Relaxed structures from a DFT study of interstitial O near the interface of SiO2 on 4H-SiC(11-20)

They can include metastable forms and reference structures, such as a clean host or a free molecule. Learned potentials proposed many of the starting structures, and made any amorphous part.

A periodic cell (C80H4O58Si106), relaxed in r2SCAN:
248
Lattice="10.6618 0 0 0 10.0772 0 0.455 0.5969 26.1351" pbc="T T T"
C 8.114 2.082 0.536
C 2.827 2.135 0.552
C 6.411 9.493 0.611
Si 8.119 0.2 0.71
Si 6.351 2.698 0.741
Si 4.593 5.167 0.714
C 4.583 7.051 0.679
Si 6.369 7.593 0.666
C 1.064 9.551 0.684
Si 1.014 2.703 0.805
C 0.956 4.572 0.817
C 6.361 4.569 0.798
Si 9.941 5.336 0.802
C 10.057 7.2 0.769
Si 1.19 7.694 0.865
Si 5.482 0.156 2.134
Si 9.031 2.711 2.132
Si 0.141 0.197 2.198
Si 3.69 2.634 2.153
C 3.702 4.535 2.248
C 7.285 7.09 2.234
Si 9.06 7.761 2.247
C 9.029 9.65 2.227
C 5.468 2.026 2.251
C 0.139 2.071 2.309
C 9.037 4.602 2.277
Si 1.93 5.167 2.298
Si 7.262 5.2 2.298
Si 3.739 7.634 2.255
C 1.99 7.043 2.369
C 3.841 9.473 2.491
C 2.802 2.051 3.747
C 8.142 2.079 3.729
C 6.369 9.598 3.742
Si 2.773 0.178 3.791
Si 8.153 0.196 3.754
Si 1.018 2.683 3.818
Si 6.358 2.667 3.778
C 1.033 4.564 3.833
C 6.365 4.557 3.814
Si 4.588 5.159 3.789
Si 9.92 5.202 3.811
C 4.633 7.065 3.812
C 9.928 7.107 3.795
Si 1.047 7.716 3.826
Si 6.396 7.711 3.768
C 1.022 9.606 3.756
Si 0.136 0.171 5.312
Si 5.476 0.165 5.295
C 0.135 2.058 5.347
C 5.471 2.053 5.319
Si 3.693 2.674 5.3
Si 9.022 2.689 5.3
C 3.695 4.562 5.331
C 9.028 4.575 5.339
Si 7.252 5.197 5.34
C 7.264 7.096 5.321
Si 3.707 7.708 5.326
Si 9.036 7.727 5.324
C 3.706 9.597 5.324
C 9.017 9.618 5.305
Si 1.921 5.199 5.351
C 1.931 7.096 5.356
Si 8.135 0.172 6.849
C 2.8 2.059 6.844
C 8.132 2.064 6.845
C 6.359 9.612 6.841
Si 2.795 0.171 6.861
Si 1.022 2.687 6.879
Si 6.356 2.683 6.862
C 1.03 4.574 6.884
C 6.362 4.572 6.873
Si 4.588 5.198 6.866
Si 9.917 5.207 6.872
C 4.594 7.094 6.858
C 9.921 7.104 6.864
Si 1.035 7.725 6.879
Si 6.368 7.723 6.853
C 1.021 9.614 6.855
C 5.464 2.063 8.4
C 10.793 2.067 8.417
Si 3.687 2.686 8.387
Si 9.018 2.691 8.395
C 3.696 4.574 8.401
C 9.027 4.579 8.402
Si 1.921 5.208 8.418
Si 7.252 5.207 8.407
C 1.925 7.104 8.41
C 7.256 7.104 8.391
Si 3.7 7.722 8.391
Si 9.031 7.73 8.399
C 3.691 9.611 8.388
C 9.018 9.619 8.389
Si 5.467 10.247 8.388
Si 10.794 10.251 8.4
C 2.792 2.061 9.913
C 8.123 2.069 9.931
Si 6.348 2.691 9.948
C 6.365 4.579 9.944
Si 4.589 5.206 9.94
Si 9.92 5.212 9.936
C 4.596 7.1 9.913
C 9.926 7.108 9.933
Si 1.036 7.733 9.945
Si 6.37 7.731 9.928
C 1.016 9.624 9.938
C 6.35 9.62 9.927
Si 2.793 10.247 9.931
Si 8.127 10.251 9.929
Si 1.017 2.693 9.961
C 1.034 4.581 9.955
Si 3.672 2.687 11.447
Si 3.707 7.718 11.444
C 5.448 2.073 11.489
C 10.776 2.086 11.516
Si 9.005 2.697 11.471
C 3.7 4.569 11.472
C 9.037 4.585 11.467
Si 1.933 5.217 11.493
Si 7.26 5.213 11.479
C 1.932 7.11 11.473
C 7.282 7.111 11.456
Si 9.053 7.741 11.474
C 3.681 9.609 11.464
C 9.009 9.628 11.463
Si 5.446 10.258 11.467
Si 10.785 10.264 11.484
C 2.739 2.044 12.923
C 4.649 7.045 12.914
C 8.084 2.056 12.998
C 6.38 4.581 13.032
Si 4.598 5.168 13.02
Si 9.951 5.24 12.987
C 9.954 7.123 13.018
Si 6.385 7.748 12.971
Si 1.074 7.752 13.028
C 1.001 9.627 13.015
C 6.306 9.639 12.997
Si 2.766 10.243 13
Si 8.084 10.236 12.999
Si 1.022 2.735 13.065
Si 6.332 2.699 13.05
C 1.082 4.632 13.062
Si 8.977 2.742 14.443
Si 3.856 7.693 14.414
Si 3.567 2.607 14.453
C 9.036 4.622 14.492
Si 7.285 5.312 14.516
C 7.26 7.173 14.519
Si 9.02 7.711 14.548
C 3.721 9.536 14.489
C 8.988 9.567 14.478
Si 10.697 10.23 14.515
C 10.723 2.048 14.572
C 5.355 2.055 14.577
C 3.722 4.511 14.598
Si 1.992 5.34 14.618
C 2.074 7.222 14.55
Si 5.448 10.238 14.591
H 8.501 9.95 15.383
H 2.868 2.091 15.643
O 4.756 7.279 15.748
O 0.961 5.073 15.845
O 3.062 9.499 15.814
O 6.199 9.486 15.843
O 5.466 2.711 15.889
O 6.431 5.02 15.877
Si 10.014 5.317 15.938
O 9.696 6.929 15.872
O 0.562 9.491 15.869
O 8.461 2.335 15.959
O 0.354 2.451 15.967
Si 4.979 4.304 16.007
Si 6.289 7.839 15.994
Si 1.784 8.431 15.98
Si 9.704 2.791 16.934
O 9.603 4.409 17.23
O 4.324 4.657 17.423
O 1.653 7.655 17.374
O 6.918 7.527 17.455
O 9.743 1.993 18.295
Si 7.124 8.196 18.935
Si 4.532 4.304 18.984
Si 1.709 7.863 18.977
O 8.572 8.939 18.983
O 5.814 9.138 19.14
O 4.157 2.767 19.22
O 3.295 8.076 19.249
O 6.088 4.465 19.362
O 0.598 8.988 19.36
O 3.611 10.456 19.744
Si 9.316 2.151 19.847
O 3.628 5.251 19.901
O 1.357 6.551 19.854
Si 4.382 9.078 19.898
O 7.759 2.531 19.953
Si 9.8 9.271 20.016
O 1.754 2.259 20.104
Si 3.304 1.855 20.228
O 7.146 7.159 20.163
O 9.647 0.722 20.489
O 10.134 3.296 20.612
Si 6.899 3.742 20.567
Si 2.4 5.757 20.819
Si 0.942 3.093 21.249
O 7.768 4.901 21.264
O 9.675 8.445 21.392
O 4.646 8.66 21.436
O 1.612 4.539 21.478
Si 7.148 6.353 21.565
O 5.923 3.199 21.701
O 3.697 1.988 21.785
O 3.012 6.675 22.012
O 5.63 6.318 22.145
Si 4.423 7.373 22.39
O 0.974 2.263 22.603
Si 5.003 2.305 22.658
O 8.062 6.993 22.73
Si 8.92 8.351 22.809
O 5.788 0.952 23.044
O 7.899 9.558 23.131
Si 7.112 0.654 23.92
O 4.455 7.879 23.929
O 8.023 1.981 23.956
O 4.652 3.136 23.987
O 10.174 3.485 24.049
O 10.048 8.215 23.971
Si 1.087 2.751 24.178
O 2.344 1.542 24.443
O 2.17 4.04 24.362
O 7.703 4.51 24.421
Si 8.75 3.221 24.711
Si 3.615 3.742 25.059
Si 4.004 8.332 25.401
Si 10.203 8.875 25.419
O 6.452 10.425 25.4
O 4.288 5.168 25.533
Si 7.829 5.742 25.487
O 7.497 7.378 25.489
O 0.856 9.851 25.522
O 9.095 10.048 25.538
O 3.962 9.949 25.597
H 6.019 2.854 25.728
O 9.441 5.618 25.677
O 2.5 7.752 25.704
O 0.637 2.508 25.819
Si 2.857 1.046 25.887
H 1.915 5.534 26.055

A periodic cell (C80H4O58Si106, charge +2), relaxed in HSE06:
248
Lattice="10.6618 0 0 0 10.0772 0 0.455 0.5969 26.1351" pbc="T T T"
C 8.156 2.104 0.531
C 2.834 2.07 0.617
C 4.582 7.105 0.6
C 6.476 9.554 0.63
Si 2.842 0.197 0.703
Si 8.21 0.196 0.718
Si 4.597 5.202 0.711
Si 1.042 2.623 0.754
Si 6.375 2.74 0.768
C 0.977 4.522 0.783
C 6.386 4.652 0.803
C 10.013 7.208 0.781
Si 6.363 7.69 0.771
Si 1.089 7.776 0.84
Si 9.982 5.312 0.868
O 1.173 9.557 1.005
Si 5.499 0.189 2.187
Si 3.723 2.698 2.212
Si 9.049 2.715 2.165
C 3.716 4.591 2.237
Si 3.734 7.735 2.244
C 3.716 9.638 2.21
Si 0.171 0.191 2.346
C 0.167 2.043 2.259
C 5.495 2.078 2.255
C 9.053 4.609 2.3
Si 1.938 5.198 2.282
Si 7.279 5.24 2.344
C 1.958 7.108 2.296
C 7.287 7.127 2.276
Si 9.059 7.781 2.318
C 9.087 9.662 2.251
C 2.831 2.08 3.75
C 8.163 2.098 3.729
C 6.392 9.638 3.732
Si 2.845 0.191 3.791
Si 8.165 0.212 3.795
Si 1.055 2.702 3.813
Si 6.381 2.701 3.804
C 1.053 4.588 3.81
C 6.374 4.59 3.82
Si 4.602 5.219 3.8
Si 9.941 5.218 3.844
C 4.619 7.12 3.765
C 9.946 7.121 3.811
Si 1.064 7.733 3.844
Si 6.388 7.754 3.814
C 1.069 9.623 3.811
Si 5.497 0.19 5.313
C 0.158 2.08 5.326
C 5.493 2.079 5.32
Si 3.717 2.704 5.318
Si 9.045 2.709 5.317
C 3.716 4.592 5.32
C 9.043 4.595 5.344
C 1.95 7.112 5.344
C 7.275 7.122 5.326
Si 3.723 7.741 5.327
C 3.725 9.629 5.305
C 9.045 9.64 5.316
Si 0.16 0.19 5.356
Si 1.944 5.218 5.357
Si 7.268 5.225 5.361
Si 9.047 7.749 5.354
C 2.821 2.079 6.837
C 8.152 2.082 6.842
C 4.61 7.117 6.842
C 6.379 9.632 6.84
Si 2.827 0.186 6.861
Si 8.152 0.19 6.867
Si 1.045 2.705 6.882
Si 6.376 2.704 6.875
C 1.048 4.592 6.873
C 6.378 4.592 6.872
Si 4.605 5.223 6.872
Si 9.937 5.225 6.886
C 9.94 7.12 6.864
Si 1.053 7.742 6.885
Si 6.382 7.745 6.87
C 1.05 9.631 6.865
C 0.149 2.081 8.406
C 5.481 2.079 8.395
Si 3.705 2.702 8.39
Si 9.037 2.706 8.402
C 3.713 4.59 8.392
C 9.044 4.593 8.398
Si 1.94 5.223 8.419
Si 7.27 5.225 8.414
C 1.943 7.118 8.399
C 7.274 7.119 8.387
Si 3.717 7.741 8.389
Si 9.047 7.746 8.408
C 3.71 9.629 8.382
C 9.039 9.634 8.387
Si 0.152 10.266 8.412
Si 5.483 10.263 8.394
C 2.807 2.073 9.902
C 8.139 2.08 9.925
Si 6.365 2.703 9.95
C 1.049 4.592 9.943
C 6.38 4.591 9.937
Si 4.606 5.22 9.937
Si 9.938 5.225 9.937
C 4.613 7.112 9.898
C 9.944 7.119 9.925
Si 1.052 7.745 9.942
Si 6.386 7.743 9.927
C 1.034 9.636 9.936
C 6.367 9.632 9.92
Si 2.811 10.259 9.929
Si 8.142 10.263 9.931
Si 1.034 2.705 9.962
Si 3.686 2.696 11.44
C 7.299 7.119 11.442
Si 3.721 7.729 11.431
C 5.462 2.081 11.48
C 10.789 2.096 11.509
Si 9.02 2.707 11.471
C 3.713 4.577 11.459
C 9.051 4.594 11.457
Si 1.948 5.225 11.485
Si 7.275 5.223 11.474
C 1.948 7.118 11.458
Si 9.068 7.751 11.468
C 3.696 9.618 11.454
C 9.025 9.637 11.455
Si 5.459 10.268 11.461
Si 10.798 10.274 11.482
C 2.748 2.049 12.908
C 4.667 7.05 12.891
C 8.1 2.062 12.994
Si 6.346 2.702 13.042
C 1.095 4.637 13.047
C 6.393 4.584 13.018
Si 4.614 5.174 13.007
Si 9.965 5.246 12.976
C 9.969 7.128 13.003
Si 1.086 7.76 13.011
Si 6.399 7.755 12.953
C 1.013 9.635 13.006
C 6.319 9.645 12.985
Si 2.779 10.249 12.99
Si 8.098 10.242 12.99
Si 1.032 2.739 13.065
Si 3.582 2.61 14.432
Si 8.992 2.746 14.443
Si 3.866 7.699 14.384
C 9.048 4.626 14.479
Si 7.297 5.315 14.499
C 2.087 7.224 14.521
C 7.274 7.174 14.494
Si 9.033 7.717 14.529
C 3.726 9.541 14.481
C 9 9.572 14.465
Si 10.707 10.236 14.508
C 5.37 2.059 14.566
C 10.738 2.055 14.59
C 3.735 4.514 14.58
Si 2.005 5.344 14.595
Si 5.456 10.239 14.576
H 8.506 9.951 15.368
H 2.884 2.098 15.627
O 4.758 7.276 15.716
O 0.974 5.079 15.82
O 3.069 9.494 15.787
O 6.208 9.476 15.824
O 5.48 2.711 15.861
O 6.435 5.027 15.856
Si 10.03 5.33 15.913
O 9.707 6.937 15.851
Si 6.289 7.831 15.949
Si 1.794 8.428 15.944
O 0.572 9.483 15.855
O 8.476 2.353 15.966
O 0.356 2.451 15.975
Si 4.993 4.298 15.98
Si 9.712 2.823 16.933
O 9.626 4.438 17.217
O 1.662 7.632 17.332
O 4.341 4.617 17.414
O 6.898 7.486 17.415
O 9.723 2.08 18.337
Si 1.669 7.79 18.927
Si 7.078 8.133 18.886
Si 4.502 4.274 18.968
O 8.522 8.87 18.977
O 5.775 9.074 19.109
O 4.029 2.776 19.259
O 3.239 8.011 19.267
O 0.55 8.899 19.324
O 6.055 4.362 19.384
O 3.611 10.414 19.644
O 1.315 6.466 19.8
Si 4.343 9.022 19.842
Si 9.295 2.108 19.883
O 3.64 5.261 19.889
Si 9.765 9.202 19.964
O 7.743 2.474 20.08
O 7.066 7.093 20.12
Si 3.277 1.761 20.223
O 1.701 2.078 20.234
O 9.627 0.648 20.451
Si 6.856 3.696 20.611
O 10.111 3.181 20.771
Si 2.378 5.721 20.769
Si 0.952 3.021 21.299
O 7.689 4.884 21.312
O 9.645 8.382 21.364
O 4.592 8.649 21.403
O 1.643 4.462 21.453
Si 7.03 6.332 21.529
O 3.709 1.811 21.788
O 5.856 3.206 21.766
O 2.928 6.65 21.992
O 5.525 6.3 22.14
O 1.71 9.433 22.24
Si 4.33 7.37 22.343
Si 4.993 2.207 22.647
O 7.889 7.034 22.711
Si 8.869 8.298 22.742
O 1.028 2.316 22.777
O 5.868 0.908 23.017
O 8.001 9.578 23.203
C 1.533 9.756 23.299
Si 7.164 0.668 23.924
O 4.343 7.921 23.887
O 8.089 1.996 23.983
O 4.551 2.883 24.046
O 9.915 8.013 23.979
O 10.088 3.741 24.115
Si 0.901 3.093 24.169
O 2.241 4.007 24.391
O 7.679 4.562 24.465
Si 8.692 3.263 24.769
Si 3.666 3.646 25.126
Si 3.943 8.408 25.349
O 6.506 10.433 25.409
Si 7.889 5.757 25.537
Si 9.5 8.38 25.471
O 3.79 10.044 25.538
O 0.84 2.354 25.629
O 4.343 5.071 25.555
O 7.851 7.574 25.613
O 9.325 9.987 25.609
H 6.064 2.92 25.725
O 9.486 5.657 25.709
O 2.385 7.959 25.658
H 1.915 5.525 26.027

A periodic cell (C80H4O58Si106, charge +2), relaxed in HSE06:
248
Lattice="10.6618 0 0 0 10.0772 0 0.455 0.5969 26.1351" pbc="T T T"
C 8.149 2.113 0.535
C 2.839 2.06 0.619
C 4.56 7.089 0.642
C 6.517 9.513 0.591
Si 2.875 0.19 0.715
Si 8.224 0.216 0.705
Si 4.6 5.181 0.731
C 10.085 7.254 0.739
Si 6.373 7.624 0.683
Si 1.046 2.615 0.758
Si 6.366 2.726 0.783
C 0.968 4.522 0.777
C 6.369 4.603 0.834
Si 9.965 5.328 0.823
Si 1.163 7.752 0.929
O 1.207 9.541 1.021
Si 5.53 0.155 2.178
Si 3.733 2.677 2.22
Si 9.052 2.722 2.156
C 3.712 4.567 2.249
C 7.298 7.109 2.233
C 3.739 9.618 2.214
C 9.095 9.659 2.233
C 0.17 2.035 2.259
C 5.498 2.042 2.263
C 9.066 4.619 2.288
Si 1.938 5.171 2.295
Si 7.28 5.222 2.333
Si 3.759 7.715 2.264
Si 9.058 7.779 2.273
Si 0.177 0.187 2.356
C 1.994 7.078 2.354
C 8.172 2.091 3.725
C 6.41 9.618 3.73
Si 2.859 0.177 3.793
Si 8.175 0.204 3.787
C 2.833 2.064 3.754
Si 1.059 2.69 3.817
Si 6.387 2.686 3.802
C 1.052 4.573 3.818
C 6.382 4.575 3.823
Si 4.612 5.201 3.804
Si 9.944 5.213 3.835
C 4.641 7.102 3.775
C 9.949 7.118 3.783
Si 6.412 7.733 3.79
C 1.079 9.611 3.813
Si 1.066 7.721 3.863
Si 5.509 0.173 5.307
C 0.163 2.067 5.328
C 5.5 2.063 5.32
Si 3.724 2.689 5.319
Si 9.05 2.7 5.314
C 3.721 4.577 5.324
C 9.05 4.585 5.34
C 7.285 7.107 5.316
Si 3.735 7.726 5.329
Si 9.053 7.738 5.339
C 3.735 9.614 5.305
C 9.053 9.629 5.309
Si 0.168 0.178 5.358
Si 1.949 5.204 5.361
Si 7.273 5.211 5.359
C 1.958 7.099 5.355
C 2.826 2.066 6.837
C 8.157 2.071 6.839
C 4.617 7.103 6.845
C 6.386 9.619 6.837
Si 2.834 0.173 6.86
Si 8.158 0.178 6.861
Si 1.05 2.692 6.882
Si 6.381 2.691 6.873
C 1.052 4.579 6.875
C 6.383 4.579 6.872
Si 4.611 5.209 6.874
Si 9.941 5.214 6.882
C 9.946 7.11 6.855
Si 1.059 7.73 6.89
Si 6.39 7.731 6.862
C 1.057 9.619 6.866
C 0.152 2.069 8.406
C 5.485 2.067 8.394
Si 3.709 2.69 8.39
Si 9.04 2.695 8.399
C 3.716 4.578 8.393
C 9.047 4.582 8.396
Si 1.943 5.211 8.42
Si 7.273 5.213 8.413
C 1.948 7.106 8.403
C 7.279 7.107 8.383
Si 3.722 7.729 8.389
Si 9.051 7.734 8.402
C 3.715 9.616 8.381
C 9.043 9.622 8.383
Si 0.156 10.254 8.411
Si 5.488 10.251 8.391
C 2.809 2.062 9.902
C 8.141 2.069 9.923
Si 6.367 2.692 9.948
C 1.051 4.581 9.944
C 6.382 4.58 9.936
Si 4.608 5.208 9.937
Si 9.94 5.214 9.935
C 4.616 7.101 9.899
C 9.946 7.108 9.921
Si 1.054 7.734 9.942
Si 6.389 7.732 9.923
C 1.037 9.625 9.935
C 6.37 9.621 9.917
Si 2.813 10.248 9.927
Si 8.145 10.252 9.927
Si 1.036 2.694 9.962
Si 3.687 2.685 11.439
C 7.3 7.109 11.439
Si 3.722 7.718 11.43
C 5.462 2.071 11.478
C 10.79 2.085 11.51
Si 9.021 2.696 11.469
C 3.713 4.567 11.459
C 9.051 4.583 11.456
Si 1.948 5.215 11.485
Si 7.276 5.212 11.473
C 1.948 7.108 11.459
Si 9.068 7.74 11.465
C 3.697 9.607 11.453
C 9.026 9.626 11.452
Si 5.46 10.257 11.457
Si 10.799 10.264 11.48
C 2.747 2.04 12.906
C 4.665 7.04 12.89
Si 6.397 7.745 12.949
C 8.099 2.052 12.993
Si 6.345 2.693 13.04
C 1.093 4.627 13.047
C 6.392 4.575 13.018
Si 4.612 5.164 13.005
Si 9.963 5.236 12.975
C 9.968 7.118 13.001
Si 1.085 7.75 13.01
C 1.012 9.626 13.006
C 6.319 9.636 12.982
Si 2.777 10.239 12.988
Si 8.097 10.232 12.986
Si 1.031 2.73 13.065
Si 3.579 2.601 14.43
Si 8.99 2.737 14.443
Si 3.862 7.691 14.38
C 9.044 4.617 14.479
Si 7.292 5.306 14.5
C 2.084 7.214 14.522
C 7.271 7.165 14.491
Si 9.031 7.707 14.526
C 3.723 9.532 14.48
C 8.998 9.563 14.462
Si 10.705 10.227 14.505
C 10.735 2.047 14.591
C 5.367 2.051 14.564
C 3.731 4.505 14.578
Si 2.002 5.334 14.594
Si 5.452 10.232 14.571
H 8.503 9.942 15.364
H 2.881 2.089 15.625
O 4.754 7.268 15.713
O 0.971 5.069 15.82
O 9.704 6.928 15.849
O 3.066 9.484 15.786
O 6.204 9.47 15.819
O 5.475 2.702 15.861
O 6.426 5.019 15.858
Si 10.027 5.321 15.912
Si 6.284 7.826 15.939
Si 1.789 8.421 15.942
O 0.569 9.478 15.854
O 8.472 2.344 15.966
O 0.351 2.44 15.979
Si 4.985 4.289 15.98
Si 9.706 2.815 16.935
O 9.622 4.43 17.217
O 1.641 7.631 17.333
O 4.316 4.604 17.409
O 6.888 7.485 17.405
O 9.709 2.079 18.344
Si 1.638 7.771 18.928
Si 7.043 8.115 18.882
Si 4.465 4.266 18.966
O 8.488 8.843 19.011
O 5.744 9.058 19.117
O 3.943 2.787 19.271
O 3.202 8.001 19.283
O 6.023 4.318 19.363
O 0.524 8.873 19.354
O 3.591 10.409 19.633
O 1.284 6.434 19.784
Si 4.31 9.013 19.848
Si 9.275 2.096 19.888
O 3.631 5.276 19.894
Si 9.736 9.183 19.988
O 7.721 2.452 20.084
O 6.996 7.04 20.081
Si 3.232 1.742 20.233
O 1.649 2.021 20.264
O 9.607 0.636 20.455
Si 6.82 3.669 20.602
O 10.083 3.168 20.789
Si 2.35 5.706 20.764
Si 0.922 2.995 21.316
O 7.632 4.865 21.312
O 1.639 4.429 21.443
O 9.626 8.382 21.401
O 4.536 8.652 21.418
Si 6.949 6.306 21.501
O 5.799 3.185 21.738
O 3.667 1.776 21.797
O 2.855 6.666 21.99
O 5.441 6.27 22.105
Si 4.275 7.361 22.345
Si 4.956 2.191 22.642
O 7.777 7.059 22.66
Si 8.771 8.291 22.74
O 0.994 2.307 22.805
O 5.848 0.905 23.01
O 8.009 9.626 23.192
O 1.672 9.714 23.395
Si 7.149 0.697 23.915
O 4.302 7.899 23.894
O 8.069 2.029 23.975
O 4.527 2.875 24.04
O 9.803 7.941 23.971
O 10.077 3.771 24.145
Si 0.885 3.12 24.181
C 1.038 9.414 24.26
O 2.234 4.018 24.393
O 7.642 4.574 24.468
Si 8.661 3.3 24.776
Si 3.663 3.647 25.13
Si 10.098 8.708 25.326
Si 3.982 8.381 25.379
O 6.511 10.444 25.396
Si 7.807 5.795 25.539
O 7.509 7.429 25.503
O 3.787 10.024 25.538
O 0.852 2.341 25.623
O 4.337 5.066 25.563
O 9.46 10.155 25.558
H 6.057 2.893 25.741
O 9.417 5.692 25.722
O 2.406 7.948 25.697
H 1.936 5.514 26.033

A periodic cell (C80H4O58Si106, charge +1, net moment 1 μB), relaxed in HSE06:
248
Lattice="10.6618 0 0 0 10.0772 0 0.455 0.5969 26.1351" pbc="T T T"
C 8.139 2.107 0.542
C 2.833 2.056 0.625
C 6.508 9.508 0.599
Si 2.864 0.179 0.719
Si 8.224 0.201 0.7
Si 4.596 5.184 0.736
C 4.555 7.086 0.655
C 10.075 7.268 0.727
Si 6.364 7.615 0.672
Si 1.04 2.623 0.761
Si 6.361 2.721 0.788
C 0.958 4.527 0.779
C 6.359 4.592 0.841
Si 9.955 5.36 0.812
Si 1.147 7.737 0.897
O 1.211 9.547 1.03
Si 9.047 2.725 2.149
Si 5.523 0.149 2.174
Si 3.727 2.676 2.219
C 7.296 7.107 2.228
Si 9.065 7.775 2.241
C 3.733 9.618 2.226
C 9.093 9.659 2.24
Si 0.176 0.182 2.346
C 0.166 2.035 2.263
C 5.491 2.037 2.271
C 3.703 4.565 2.254
C 9.064 4.62 2.288
Si 1.93 5.18 2.289
Si 7.279 5.221 2.327
Si 3.749 7.713 2.261
C 1.986 7.085 2.353
C 8.169 2.091 3.727
C 6.408 9.616 3.732
Si 2.853 0.175 3.791
Si 8.175 0.201 3.779
C 2.828 2.064 3.759
Si 1.053 2.691 3.813
Si 6.383 2.685 3.798
C 1.048 4.575 3.819
C 6.378 4.574 3.825
Si 4.607 5.202 3.799
Si 9.938 5.217 3.827
C 4.637 7.102 3.778
C 9.942 7.12 3.783
Si 6.411 7.73 3.778
C 1.074 9.612 3.817
Si 1.06 7.721 3.852
Si 5.506 0.172 5.301
C 0.159 2.068 5.331
C 5.496 2.062 5.322
Si 3.719 2.689 5.315
Si 9.046 2.7 5.308
C 3.717 4.577 5.326
C 9.046 4.586 5.341
C 7.281 7.107 5.316
Si 3.732 7.725 5.323
Si 9.051 7.737 5.329
C 3.732 9.614 5.31
C 9.049 9.63 5.312
Si 0.164 0.178 5.352
Si 1.944 5.205 5.354
Si 7.27 5.211 5.352
C 1.954 7.1 5.355
C 2.822 2.066 6.84
C 8.154 2.071 6.841
C 4.614 7.104 6.847
C 6.383 9.619 6.838
Si 2.831 0.173 6.856
Si 8.156 0.178 6.856
Si 1.046 2.693 6.877
Si 6.377 2.691 6.868
C 1.049 4.58 6.876
C 6.38 4.58 6.873
Si 4.607 5.21 6.869
Si 9.937 5.215 6.876
C 9.942 7.111 6.856
Si 1.056 7.73 6.884
Si 6.387 7.731 6.855
C 1.054 9.62 6.868
C 0.149 2.07 8.408
C 5.482 2.067 8.395
Si 3.706 2.69 8.386
Si 9.037 2.696 8.395
C 3.714 4.579 8.394
C 9.045 4.583 8.396
Si 1.94 5.212 8.415
Si 7.271 5.213 8.408
C 1.945 7.107 8.404
C 7.276 7.108 8.383
Si 3.72 7.729 8.385
Si 9.049 7.735 8.396
C 3.712 9.617 8.383
C 9.04 9.623 8.385
Si 0.153 10.255 8.407
Si 5.486 10.251 8.386
C 2.806 2.063 9.903
C 8.139 2.071 9.924
Si 6.364 2.693 9.944
C 1.049 4.582 9.945
C 6.38 4.581 9.937
Si 4.606 5.209 9.934
Si 9.937 5.215 9.931
C 4.614 7.102 9.9
C 9.944 7.109 9.922
Si 1.052 7.735 9.939
Si 6.387 7.733 9.919
C 1.034 9.627 9.936
C 6.368 9.622 9.917
Si 2.811 10.248 9.924
Si 8.143 10.253 9.924
Si 1.033 2.695 9.958
Si 3.685 2.686 11.437
C 7.298 7.11 11.439
Si 3.721 7.719 11.428
C 5.46 2.072 11.478
C 10.788 2.087 11.51
Si 9.018 2.697 11.467
C 3.712 4.568 11.46
C 9.05 4.585 11.456
Si 1.946 5.216 11.482
Si 7.274 5.214 11.47
C 1.947 7.11 11.46
Si 9.067 7.741 11.462
C 3.695 9.609 11.454
C 9.024 9.628 11.452
Si 5.458 10.258 11.454
Si 10.797 10.265 11.477
C 2.745 2.041 12.907
C 4.664 7.042 12.891
Si 6.396 7.747 12.948
C 8.097 2.054 12.993
Si 6.343 2.694 13.038
C 1.092 4.629 13.048
C 6.391 4.577 13.017
Si 4.611 5.165 13.005
Si 9.962 5.237 12.973
C 9.967 7.119 13.001
Si 1.085 7.751 13.011
C 1.011 9.627 13.005
C 6.317 9.637 12.981
Si 2.776 10.24 12.987
Si 8.096 10.234 12.985
Si 1.029 2.731 13.064
Si 3.579 2.604 14.429
Si 8.988 2.739 14.443
Si 3.862 7.693 14.382
C 9.043 4.618 14.478
Si 7.291 5.308 14.499
C 2.084 7.217 14.526
C 7.27 7.167 14.491
Si 9.03 7.707 14.525
C 3.722 9.534 14.479
C 8.997 9.564 14.462
Si 10.704 10.228 14.504
C 10.734 2.048 14.59
C 5.366 2.053 14.561
C 3.731 4.507 14.579
Si 2.002 5.336 14.594
Si 5.451 10.234 14.568
H 8.504 9.943 15.364
H 2.883 2.091 15.625
O 4.756 7.274 15.714
O 0.97 5.07 15.819
O 9.704 6.927 15.847
O 3.066 9.488 15.786
O 6.204 9.476 15.815
O 5.476 2.703 15.858
O 6.427 5.02 15.856
Si 10.025 5.32 15.912
Si 6.287 7.832 15.943
Si 1.79 8.424 15.95
O 0.569 9.48 15.852
O 8.472 2.345 15.965
O 0.35 2.441 15.977
Si 4.985 4.289 15.984
Si 9.706 2.811 16.939
O 9.62 4.428 17.215
O 1.644 7.64 17.342
O 4.321 4.603 17.411
O 6.9 7.497 17.402
O 9.713 2.071 18.342
Si 1.644 7.778 18.942
Si 7.05 8.11 18.894
Si 4.468 4.261 18.972
O 8.497 8.831 19.033
O 5.751 9.055 19.119
O 3.931 2.787 19.262
O 3.208 8.014 19.283
O 6.028 4.297 19.36
O 0.522 8.871 19.363
O 3.615 10.415 19.65
O 1.299 6.434 19.785
Si 9.283 2.09 19.893
O 3.642 5.283 19.888
Si 4.323 9.012 19.867
Si 9.74 9.17 20.026
O 7.73 2.451 20.075
O 6.986 7.015 20.065
Si 3.237 1.744 20.246
O 1.653 2.015 20.263
O 9.61 0.632 20.458
Si 6.828 3.663 20.607
O 10.094 3.171 20.776
Si 2.364 5.708 20.77
Si 0.929 2.992 21.319
O 7.642 4.863 21.303
O 1.651 4.426 21.428
O 9.634 8.371 21.429
O 4.557 8.639 21.426
Si 6.955 6.303 21.503
O 5.814 3.175 21.743
O 3.675 1.801 21.802
O 2.871 6.66 21.993
O 5.444 6.253 22.093
Si 4.289 7.354 22.365
O 7.776 7.065 22.648
Si 4.966 2.19 22.657
O 0.998 2.316 22.8
Si 8.795 8.279 22.791
O 5.849 0.902 23.022
O 8.003 9.622 23.181
O 1.932 9.618 23.529
Si 7.16 0.687 23.923
O 4.355 7.867 23.912
O 8.059 2.033 23.97
O 4.535 2.887 24.045
O 9.753 7.895 24.038
C 0.883 9.651 24.009
O 10.071 3.759 24.145
Si 0.878 3.105 24.188
O 2.231 4.004 24.398
O 7.628 4.563 24.47
Si 8.655 3.295 24.783
Si 3.658 3.643 25.138
Si 10.295 8.834 25.223
Si 3.97 8.369 25.379
O 6.514 10.451 25.403
Si 7.79 5.79 25.537
O 7.432 7.395 25.484
O 0.842 2.346 25.637
O 4.33 5.063 25.573
O 3.81 10.011 25.566
O 9.444 10.173 25.571
O 9.394 5.667 25.736
O 2.436 7.888 25.72
H 6.046 2.884 25.753
H 1.931 5.517 26.037
